Calculated properties

* H loss from adsorbed MoO$_2$(NH$_2$)Br to give MoO$_2$(NH)Br* and H* on β-Mo$_2$N(001) with Mo/N termination: harmonic transition-state theory on r²SCAN+rVV10//rev-vdW-DF2 (remark: the same calculation in rev-vdW-DF2 missed its lab check on barriers) log10 of the forward rate constant in s⁻¹ (200 °C) -2.1, log10 of the forward rate constant in s⁻¹ (300 °C) 0.6, log10 of the forward rate constant in s⁻¹ (400 °C) 2.5
* [Hg(C$_3$H$_4$N$_2$)(H$_2$O)$_5$]²⁺(aq), distorted octahedral, singlet, ligand bound by 1 ring N, protonated at ring N; ligand, in any protonation state: pyrazole: B3LYP-D4/C-PCM with no outer waters O-H bond length of the most positive H 0.973 Å, zero-point energy 503.2 kJ/mol, coordination number of Hg 6
* P–Os pair (neutral atoms, isolated), spin-polarized (unrestricted), lowest state found: scalar-relativistic r²SCAN expectation value of S² (0.6 Å apart) 3.76, expectation value of S² (0.7 Å apart) 3.76, expectation value of S² (0.8 Å apart) 3.76, expectation value of S² (0.9 Å apart) 0.76, expectation value of S² (1 Å apart) 0.77, expectation value of S² (1.1 Å apart) 0.75
* dissociation of adsorbed CH$_2$CHC(CCH)CHC into adsorbed CHCHC(CCH)CHC and H on Ru(10$\bar{1}$5): RPBE//rev-vdW-DF2 (remark: not checked against measurements) reaction energy (each species adsorbed separately) -0.04 eV
* dissociation of adsorbed MoOBr into adsorbed MoBr and O on Mo(321): RPBE//rev-vdW-DF2 (remark: this method puts whole depositions too far uphill) reaction energy (each species adsorbed separately) -0.19 eV
* wurtzite Al$_{0.75}$Sc$_{0.25}$N(0001) film sandwiched between Si-terminated NiSi$_2$(111) electrodes under short-circuit conditions, 8 cation planes thick, ordered alloy with zigzag chains of the rarer cation, fluorite-type NiSi2 strained to fit the film, abrupt single-domain model: LDA on r²SCAN+rVV10 geometries (remark: the same calculation in r2SCAN+rVV10 missed its lab check; includes any change in the interface's bonding) change in the electron barrier on polarization switching (pointing away from the electrode minus toward it) 0.12 eV
* tetragonal lead(II) titanate, P interstitial ($\mathrm{P_{i}}$), chemical potentials referenced to the elemental phases: HSE06 hybrid DFT (remark: a lower state may be missing; not checked against measurements) formation energy with Fermi level in mid gap 1.18 eV, most stable charge with Fermi level in mid gap 3 e, formation energy with Fermi level at valence band top (charge +3) -3.54 eV, formation energy with Fermi level at valence band top (charge -1) 6.36 eV
* gas-phase ligand exchange CoCp(CO)2 + AlH3 → CoH(CO)2 + AlH2Cp: ωB97X-D3(BJ) Co-C distance (reacting bond in the first reactant) 2.06 Å, Co-C Mayer bond order (reacting bond in the first reactant) 2.08, Hirshfeld charge on the Co in the first reactant 0.00 e, Al-H distance (reacting bond in the second reactant) 1.59 Å, Al-H Mayer bond order (reacting bond in the second reactant) 0.95, Hirshfeld charge on the Al in the second reactant 0.49 e
* amorphous-phase SiO$_2$, one Ne atom, min.-energy site, 1 cell, d(center–nearest atom) = 2.95 Å in pristine glass, min. contact d(Ne···O) = 2.97 Å: PBE0-D3(BJ) on r²SCAN+rVV10 geometries (remark: not checked against measurements; a learned potential made the glass) solution energy (from the free gas, negative if bound) -0.08 eV
* gas-phase dissociation Hf(EtCp)(NMe2)3⁺ → Hf(NMe2)3⁺ + EtCp: ωB97M-V//ωB97X-D3(BJ) (remark: not checked against measurements) dissociation energy at 0 K 3.00 eV
* gaseous RuI2⁺, sextet, cation of: ruthenium diiodide: ωB97X-D3(BJ) (remark: a ground state's spin is unsure) harmonic wavenumber (mode 1 of 3 in ascending order) 47 cm-1, harmonic wavenumber (mode 2 of 3 in ascending order) 237 cm-1, harmonic wavenumber (mode 3 of 3 in ascending order) 303 cm-1
* all-amorphous HfO$_2$/Al$_2$O$_3$ layer stack, IF1: TASK (remark: one small model of the interface; the same calculation in HSE06 missed its lab check) valence band offset (VBM of amorphous HfO2 less that of amorphous Al2O3) 0.10 eV, conduction band offset (CBM of amorphous Al2O3 less that of amorphous HfO2) 0.70 eV
* the Σ77 (8-23)[11-2] symmetric tilt grain boundary in CsCl-type NiAl: LAK + Landauer transport (remark: the same calculation in r2SCAN missed its lab check on pure metals' clean boundaries) specific resistance 0.583 fΩ m², mean electron reflection probability 37.1 %, Landauer conductance per area 0.6364 ×10¹⁵ S/m²
* low-density a-InGaZnO$_4$ model with ρ = 5.53 g·cm⁻³, O atom (bonded to 2 In and 1 Zn at 1.96 to 2.07 Å), non-defective cell, melt-quench realization 8: r2SCAN meta-GGA (remark: such values missed their lab check; a learned potential made the glass) quadrupole coupling C_Q of ¹⁷O 5.06 MHz, field-gradient asymmetry η 0.41
* beta-trisilicon tetranitride, N-site S (SN), at the N site with 3 Si neighbors (average distance 1.73 Å), spin moment 1 μB in the 0 charge state and 0 μB in the -1 charge state: DD-r²SCAN (remark: one charge is never the lowest (negative U)) transition level above valence band (0/-1) 4.40 eV, transition level below conduction band (0/-1) 2.55 eV
* F interstitial at the coincidence-site-lattice interface between NiAl(110) and O-terminated α-SiO$_2$(0001) (quartz), 1 solute per 1.74 nm², 15:8 surface unit cell match, twist angle 30°, SiO$_2$ strain 2.9% and 0.8%: r2SCAN meta-GGA (remark: not checked against measurements; an idealized interface, with no sites tried inside the SiO2; the partner has distorted) segregation energy from an interstitial site in bulk NiAl (negative if bound) (most stable site) -4.24 eV